DFT results

HSE06 run on N_O in low-density a-InGaZnO4 (4.75 g/cm³), at an O site originally bonded to Ga at 1.83 Å, Zn at 2.00 Å, In at 2.06 Å (remark: a learned potential made the glass; not checked against measurements, and a related check on crystals missed; the RPA puts such levels lower in energy; one site in one model) finished: transition level below conduction band (+1/-1) = 0.97 eV